Q: What does PBEsol on rescaled r2SCAN geometries (VASP) give for Au-site Li at the (111) ISF in Au (Fm-3m) (relative to its site in the bulk) (remark: not checked against measurements)?
A: The segregation energy in a hexagonally stacked layer 1.2 Å from the fault centre is 0.026 eV, the site energy ΔE in a cubic (ABC) stacking environment, 3.6 Å from the central plane of the planar defect is 0.013 eV and the site energy ΔE in a cubic (ABC) stacking environment, 6.0 Å from the central plane of the planar defect is 0.006 eV.

Q: What does r2SCAN+rVV10 give for GaEt3 adsorbed on Ru(0001), with a full layer of H in fcc hollows (coverage 0.99 per nm², intact)?
A: The minimum non-bonding separation of adsorbate Ga from surface H is 2.70 Å.

Q: What does r2SCAN + Boltzmann transport with a constant mean free path give for Ge3LaTi (P6_3/mmc) (r2SCAN structure) (remark: this method missed its lab check; a component's sign depends on the scattering that is assumed)?
A: The ordinary RH (B ∥ a, B → 0, 295 K) is -3.71 ×10⁻¹⁰ m³/C, the low-field ordinary Hall coeff. (295 K, B ∥ c, n-type negative) is -7.91 ×10⁻¹⁰ m³/C and the ordinary RH at 295 K (low-field limit, directional average, negative if electron-like) is -5.11 ×10⁻¹⁰ m³/C.

Q: What does HSE06 ΔSCF on r2SCAN+rVV10 geometries give for an N atom (in C12H30HfN3; bonded to 2 C and Hf) of the adsorbed product of the step O-H* + Hf(NEt2)4 → O-Hf(NEt2)3* + HNEt2 on hydroxylated monoclinic HfO2(-111) surface (2.3 terminal OH/nm², 2.3 bridging OH/nm²) (coverage 0.76 per nm²) (remark: not checked against measurements; the product may have lower forms)?
A: The core-level N 1s binding-energy shift (relative to N bonded to 2 C and Hf in gaseous Hf(NEt2)4) is -0.09 eV.